Computed values

When tolbachite (CuCl2) in C2/m is calculated with r²SCAN+rVV10, the elastic constant C$_{46}$ is -1.2 GPa.
When Ga$_{2}$Zn$_{2}$Mg$_{2}$Ca in No. 166 is calculated with r2SCAN, the elastic constant C$_{11}$ is 142 GPa, the elastic constant C$_{12}$ is 31.3 GPa, the elastic constant C$_{13}$ is 18.8 GPa, the elastic constant C$_{33}$ is 84.9 GPa, the elastic constant C$_{44}$ is 36.3 GPa and the elastic constant C$_{14}$ is 3.1 GPa.
We ran r2SCAN on MoNbTa in No. 42 and found that its elastic constant C$_{44}$ is 82.6 GPa, its elastic constant C$_{55}$ is 81.9 GPa and its elastic constant C$_{66}$ is 28.1 GPa.
When C$_{8}$H$_{10}$ in No. 14 is calculated with r²SCAN+rVV10, the elastic constant C$_{44}$ is 3.9 GPa, the elastic constant C$_{55}$ is 6.5 GPa, the elastic constant C$_{66}$ is 3.7 GPa, the elastic constant C$_{15}$ is -0.2 GPa, the elastic constant C$_{25}$ is -0.8 GPa and the elastic constant C$_{35}$ is -1.9 GPa.
We ran r2SCAN on ZnRhRuZr in No. 47 and found that its elastic constant C$_{44}$ is 97.8 GPa, its elastic constant C$_{55}$ is 96.3 GPa and its elastic constant C$_{66}$ is 87.5 GPa.
We ran r²SCAN+rVV10 on Ba$_{6}$Sb$_{2}$PN in No. 14 and found that its elastic constant C$_{44}$ is 18.5 GPa, its elastic constant C$_{55}$ is 16.3 GPa, its elastic constant C$_{66}$ is 16.9 GPa, its elastic constant C$_{15}$ is 1.3 GPa, its elastic constant C$_{25}$ is 1.8 GPa and its elastic constant C$_{35}$ is -3.6 GPa.
When Sc3RhGa2AlGe2 in Amm2 is calculated with r2SCAN, the elastic constant C$_{44}$ is 68.1 GPa, the elastic constant C$_{55}$ is 93.4 GPa and the elastic constant C$_{66}$ is 94.5 GPa.
When Ga$_{2}$Au$_{2}$Ag$_{5}$ in No. 12 is calculated with r2SCAN, the elastic constant C$_{46}$ is 5.0 GPa.
When PtCr$_{3}$B$_{3}$ in No. 63 is calculated with r2SCAN, the elastic constant C$_{11}$ is 295 GPa, the elastic constant C$_{12}$ is 98.1 GPa, the elastic constant C$_{13}$ is 152 GPa, the elastic constant C$_{22}$ is 269 GPa, the elastic constant C$_{23}$ is 103 GPa and the elastic constant C$_{33}$ is 344 GPa.
When C$_{8}$H$_{12}$Br$_{2}$Se in No. 15 is calculated with r²SCAN+rVV10, the elastic constant C$_{46}$ is 0.9 GPa.
When V6GaAl5 in Immm is calculated with r2SCAN, the elastic constant C$_{44}$ is 162 GPa, the elastic constant C$_{55}$ is 123 GPa and the elastic constant C$_{66}$ is 56.3 GPa.
When Cu$_{2}$LaP$_{2}$ in No. 139 is calculated with r2SCAN, the elastic constant C$_{11}$ is 209 GPa, the elastic constant C$_{12}$ is 43.7 GPa, the elastic constant C$_{13}$ is 79.1 GPa, the elastic constant C$_{33}$ is 123 GPa, the elastic constant C$_{44}$ is 35.9 GPa and the elastic constant C$_{66}$ is 48.4 GPa.
We ran r2SCAN on La2MgAl7 in P-4m2 and found that its elastic constant C$_{11}$ is 100 GPa, its elastic constant C$_{12}$ is 44.4 GPa, its elastic constant C$_{13}$ is 54.9 GPa, its elastic constant C$_{33}$ is 109 GPa, its elastic constant C$_{44}$ is 36.4 GPa and its elastic constant C$_{66}$ is 46.9 GPa.
We ran r2SCAN on BaB$_{2}$O$_{4}$ in No. 161 and found that its elastic constant C$_{11}$ is 132 GPa, its elastic constant C$_{12}$ is 68.9 GPa, its elastic constant C$_{13}$ is 27.7 GPa, its elastic constant C$_{33}$ is 55.7 GPa, its elastic constant C$_{44}$ is 2.0 GPa and its elastic constant C$_{14}$ is -4.1 GPa. Experimentally, BaB2O4 (R3c) has a C11 of 123.8 GPa (β, single crystal, 298 K), a C12 of 60.3 GPa (β, single crystal, 298 K), a C13 of 49.4 GPa (β, single crystal, 298 K), a C33 of 53.3 GPa (β, single crystal, 298 K) and a C44 of 7.8 GPa (β, single crystal, 298 K).
When Rh$_{4}$FeZrMg$_{2}$ in No. 123 is calculated with r2SCAN, the elastic constant C$_{11}$ is 275 GPa, the elastic constant C$_{12}$ is 105 GPa, the elastic constant C$_{13}$ is 118 GPa, the elastic constant C$_{33}$ is 268 GPa, the elastic constant C$_{44}$ is 87.5 GPa and the elastic constant C$_{66}$ is 77.7 GPa.
When Al$_{2}$Co$_{3}$Hf in No. 164 is calculated with r2SCAN, the elastic constant C$_{11}$ is 310 GPa, the elastic constant C$_{12}$ is 90.6 GPa, the elastic constant C$_{13}$ is 90.2 GPa, the elastic constant C$_{33}$ is 319 GPa, the elastic constant C$_{44}$ is 97.9 GPa and the elastic constant C$_{14}$ is 14.1 GPa.